DFT results

Calculations on a tin dopant on an arsenic site (site 4 of 4) in In₆AlP₃As₄ (Cm) (1 in every 12 substituted) with AM05 yield a density of states within about 0.4 eV of the Fermi level of 0.427 states/eV per atom.